Calculated properties

tetragonal BiSbO$_4$ (I4$_1$/a) by PET-OMAD-S (machine-learned potential) => elastic constant C11 189.6 GPa, elastic constant C12 139.1 GPa, elastic constant C13 78.31 GPa, elastic constant C33 161.3 GPa, elastic constant C44 22.61 GPa
orthorhombic Ru$_3$RhCo$_2$Al$_6$ (Cmmm), +0.8% (001) biaxial strain by r²SCAN => longest distance from Co to its first shell of neighbours 2.539 Å, strain normal to the (001) plane -0.523 %
monoclinic Hf$_2$V$_2$Si$_3$Ge (Pm) by GGA-PBE => formation energy -0.5 eV/atom
orthorhombic WMo$_3$S$_8$ (Imm2), -3% [001] uniaxial strain by rev-vdW-DF2 => theoretical smallest direct gap 1.443 eV
hexagonal DyFe6Si6 (P6/mmm) by GGA-PBE => volume 13 Å³/atom
trigonal MoSeTe (P$\bar{3}$m1), -2.4% (0001) biaxial strain by rev-vdW-DF2 => volume 22 Å³/atom
tetragonal Y$_2$AuCuSb$_4$ (P$\bar{4}$m2), +3% (001) biaxial strain by GGA-PBEsol => lattice constant a 4.423 Å, lattice constant c 9.478 Å, density 8.286 g/cm³, mean distance to the nearest neighbour 2.967 Å, shortest distance from Cu to its first shell of neighbours 2.769 Å, longest distance from Cu to its first shell of neighbours 3.231 Å
Mo4Se7S, sheet, +1% biaxial strain in its plane by GGA-PBEsol => theoretical smallest direct gap 1.491 eV